Calculated properties

When the boron-aluminum pair (B_N–Al_B) in h-boron nitride [#194] (at the measured lattice, charge +1, spin 1/2, about Cs symmetry, nucleus: B with 2 B at 1.59 to 1.60 Å, part of the defect and with the most spin) is calculated with PBEsol on HSE06 geometries, the ¹¹B isotropic HFCC is 189 MHz, the A_dip(¹¹B) (A∥ = A_iso + 2A_dip) is 24.6 MHz, the e²qQ/h for ¹¹B is -5.91 MHz and the integrated spin magnetization in the atom's Voronoi volume is 0.441 electrons.